{"compound": "V-doped ZnO (P63mc, 1.39% of Zn sites substituted, 5.9×10²⁰ cm⁻³)", "system": "periodically repeated neutral dopants, lattice constants fixed at the undoped r2SCAN values, no SOC", "method": "DFT-r2SCAN", "remark": "not checked against measurements", "V d-band center (minority spin, in the conduction band) relative to the valence band maximum [eV]": 4.54, "lowest energy of the minority-spin V d-like level lying in the conduction band, measured from the valence-band maximum [eV]": 4.17, "upper band edge of the V d level (minority spin) in the CB above the VB edge [eV]": 4.76, "occupancy f of the V-d level in the CB (minority spin) [%]": 0.0, "V weight of the minority-spin V d level in the CB [%]": 63}
{"compound": "3C-SiC crystal (F-43m) with 1.5×10²¹ vanadium atoms per cubic centimeter incorporated on 3.12% of its carbon sites", "system": "non-SOC calculation, ordered array of charge-neutral dopants, undoped r2SCAN cell parameters, dopant point group 3m", "method": "DFT-r2SCAN", "remark": "not checked against measurements; its carriers are neither clearly free nor bound; the valence band edge is ill-defined", "V d-band center (minority spin, in the conduction band) relative to the valence band maximum [eV]": 3.49, "lowest energy of the minority-spin V d-like level lying in the conduction band, measured from the valence-band maximum [eV]": 2.00, "upper band edge of the V d level (minority spin) in the CB above the VB edge [eV]": 5.19, "occupancy f of the V-d level in the CB (minority spin) [%]": 0.0, "V weight of the minority-spin V d level in the CB [%]": 37}
{"compound": "SiGe (F-43m) at a substitutional V doping level of 7.3×10²⁰ cm⁻³ (Si-site dopant fraction x = 3.12%)", "system": "chemically ordered alloy, periodic neutral impurities, r2SCAN lattice of the undoped host, spin-orbit coupling neglected", "method": "DFT-r2SCAN", "remark": "not checked against measurements", "V d-band center (minority spin, in the conduction band) relative to the valence band maximum [eV]": 2.40, "lowest energy of the minority-spin V d-like level lying in the conduction band, measured from the valence-band maximum [eV]": 1.57, "upper band edge of the V d level (minority spin) in the CB above the VB edge [eV]": 3.24, "occupancy f of the V-d level in the CB (minority spin) [%]": 0.0, "V weight of the minority-spin V d level in the CB [%]": 36}